Simulation summary

With HSE06+D3(BJ), we obtain for AlGaSe2 in Cm a volume of 24 Å3/atom.